At the r2SCAN+SOC level, the (1 1 0) facet of Ti2W in I4/mmm (6.8 Å film) shows a work function Φ of 4.63 eV.
According to r²SCAN, Zr3VTe8 in R-3m (remark: doubtful: it includes the strain energy of another functional's geometry) has a formation energy of -0.88 eV atom⁻¹.